KCa2PuBr8 [P2/m] by r2SCAN+rVV10 => electron effective mass m* 33.00 m_e